Al3 Ru2 in I4/mmm; rev-vdW-DF2 (remark: not checked against measurements); Gibbs formation energy at 200 °C, harmonic phonons: -0.648 eV atom⁻¹; Gibbs formation energy at 300 °C, harmonic phonons: -0.643 eV atom⁻¹; Gibbs formation energy at 400 °C, harmonic phonons: -0.638 eV atom⁻¹
lateral Mn diffusion within the coincidence-lattice interface of Cu(111) on Ti-terminated TiN(111), periodic interface cell with 4:3 surface cells, 30° between the lattices, TiN strain -2.4% × -2.4%; RPBE (remark: the same calculation in r2SCAN missed its lab check; an idealized interface; may depend on the cell's width); activation energy difference relative to bulk diffusion, along the easiest direction: -0.37 eV; activation energy of the triple product sδD_gb minus that of bulk diffusion (easiest direction): -0.42 eV
tungstia (WO3) in P21/c, Ta-for-W substitution; HSE06 hybrid DFT (remark: this charge state isn't settled); shortest Ta–O separation, defect charge +3: 1.79 Å; Δr(Ta) from the lattice site, q = +3: 0.86 Å; shortest Ta–O separation, defect charge +2: 1.83 Å; Δr(Ta) from the lattice site, q = +2: 0.57 Å; shortest Ta–O separation, defect charge -1: 1.81 Å; Δr(Ta) from the lattice site, q = -1: 0.04 Å
a shorted capacitor of tetragonal (P4mm) BaTiO3 (001) between SrO-ended SrRuO3(001) electrodes, 17 cation planes thick, ending in TiO2, at -2% biaxial strain, cubic perovskite SrRuO3 strained to fit the film, abrupt single-domain model; spin-polarized r2SCAN+rVV10 on geometries relaxed without spin (remark: the same calculation in HSE06 missed its lab check; sensitive to spin; a band edge is near the Fermi level in r2SCAN+rVV10, so carriers may spill into the film); electron SBH at the interface on the tail side of the polarization vector: 1.16 eV; E_C − E_F at the interface that the polarisation points towards: 0.06 eV; depth of the valence-band maximum below the electrode Fermi level (P away from the interface): 1.11 eV; Schottky barrier for holes Φ_Bp (P toward the contact): 2.20 eV
H:GaP(001)-2×2, reaction SiH4(g) + H* → SiH3* + H2(g) (exchange with a surface group; the molecule's H atom bonds to the surface group's H atom, and the rest of the molecule stays on the surface) at a surface P atom, one hydrogen bonded to each dimer, in-plane cell area 1.18 nm²; HSE06-D3(BJ)//r2SCAN+rVV10 (remark: not checked against measurements); barrier height referenced to the adsorbed state: 1.43 eV; energy of the transition state above the separated reactants: 1.06 eV; reverse barrier from the adsorbed products: 0.80 eV; maximum uphill energy along the full pathway through desorption, from any state to any later one: 1.43 eV
clean W(110) surface, H2O adsorbed on a full inhibitor layer of pyridine (bound by pyridine → C5H4N* + ½ H2; 4.7 per nm²), supercell area of 1.48 nm²; r2SCAN+rVV10; closest O···W contact, O of the molecule to W of the surface: 2.19 Å; net QTAIM (Bader) charge of the adsorbed species: -0.03 e
gaseous GaBr3(SMe2), name: tribromo(dimethyl sulfide)gallium; ωB97M-V without VV10//ωB97X-D3(BJ) (remark: not checked against measurements); average static electronic dipole polarizability: 20.8 Å³
Si2Cl6 on the bare surface of amorphous InGaZnO4, associative (non-dissociative) adsorption at 0.86 nm⁻²; r2SCAN+rVV10 (remark: one small patch, and a learned potential made the glass; at best metastable, as a reacted form is lower in r2SCAN+rVV10); q_ads (Bader, net): 0.15 e; ΔE_vac on adsorption: 0.10 eV